Computed values

DFT (PBEsol) gives LiOsCa2O6 (space group Fm-3m) (P = 3 GPa) a density of states within about 0.2 eV of the Fermi energy of 0.405 states/eV per atom.
DFT (PBEsol) predicts that Ga2O3 (gallium(III) oxide) (space group P-4m2) has a density of states within about 0.2 eV of the Fermi energy of 0.148 states/eV per atom.